Computed values

Crystal	Symmetry	System	Theory	Result
AgCuSnBi	P3m1, No. 156	-	r2SCAN	mean density of states in a window of roughly ±0.2 eV centred on EF 0.360 states/eV per atom; average vF 8.972 10⁵ m/s
In2NAs	R3m, No. 160	-	PBEsol	mean density of states in a window of roughly ±0.2 eV centred on EF 0.198 states/eV per atom
Ru	-	-	PBE	mean density of states in a window of roughly ±0.2 eV centred on EF 0.812 states/eV per atom; average vF 6.702 10⁵ m/s
hcp Rh	P63/mmc	-1% uniaxial strain along [0001]	PBE	mean density of states in a window of roughly ±0.2 eV centred on EF 1.737 states/eV per atom; uniaxial stress (+ tensile, − compressive) -3.172 GPa
PdPtTe2	P-3m1, No. 164	-	RPBE	mean density of states in a window of roughly ±0.2 eV centred on EF 0.518 states/eV per atom; average vF 5.578 10⁵ m/s
CaFe2HfO6	R32, No. 155	-	r2SCAN	mean density of states in a window of roughly ±0.2 eV centred on EF 0.375 states/eV per atom; spin polarization ratio near the Fermi energy -29.47 %; highest spin magnetic moment among all atomic sites 3.656 μ_B
hcp Au	-	-0.8% (11-20) biaxial strain	PBEsol+SOC	mean density of states in a window of roughly ±0.2 eV centred on EF 0.343 states/eV per atom; average vF 11.10 10⁵ m/s
Ta4VN5	P-6m2, No. 187	-1.6% (0001) biaxial strain	PBEsol	mean density of states in a window of roughly ±0.2 eV centred on EF 0.057 states/eV per atom; strain energy per atom 13.99 meV/atom; mean in-plane stress (negative in compression) -13.82 GPa